Calculated properties

With r²SCAN+rVV10, we obtain for Si(OEt)4 adsorbed on bare Pd(111) (coverage 0.95 per nm², intact) a shortest bond length between an O atom of the adsorbate and an Pd atom of the surface of 2.47 Å, a largest C-O bond length change upon adsorption of 0.018 Å and a largest C-H bond length change upon adsorption of 0.010 Å.